dried amorphous SiO2, with strained, exposed Si and 1.4 free OH per nm², reaction O-H* + HfCl4 → O-HfCl3* + HCl at a full inhibitor layer of aniline (bound by aniline → C6H6N* + H*; 1.4 per nm²), less one molecule per cell,, 1.45 nm² cell, gas at 10 Pa by transition-state theory on r2SCAN+rVV10 (remark: not checked against measurements; one patch of a glass that a learned potential made; the slab has a lower form; with estimated vibrations) -> log10(net TOF / s⁻¹) at 150 °C, without competing reactions -2.0, log10(net TOF / s⁻¹) at 250 °C, without competing reactions 0.5, log10(net TOF / s⁻¹) at 350 °C, without competing reactions 0.6